Simulation summary

We ran SCAN on ordered Sc₀.₇₅In₀.₂₅N in Cmmm, orthorhombic and found that its mean atomic volume is 11.7 Å3/atom.

When a (100)-oriented surface of potassium aluminum fluoride KAlF₄ in I4̄m2, tetragonal (18.3-Å-thick slab) is calculated with PW91, the conduction band minimum below the vacuum level is 2.73 eV.